First-principles data

| crystal | symmetry | case | measured | theory | remark | electron affinity [eV] |
|---|---|---|---|---|---|---|
| Sc2SeTe2 | R3m, #160 | 2D sheet, 1 ML | - | PBE+D3(BJ) | doubtful | 4.65 |
| wurtzite ZnS | - | (10-10) slab, 6.6-Å-thick slab | ZnS (phase not stated): electron affinity = 3.9 eV (300 K) | GGA-PBE | - | 3.51 |
| Cu2AgCl3 | I-4m2, #119 | (100) slab, 5.7-Å-thick slab | - | GGA-PBEsol | - | 3.93 |
| TiO2 | - | (100)-oriented film, around 14 angstroms thick, outermost oxygen swapped out for sulfur | - | rVV10 | - | 6.28 |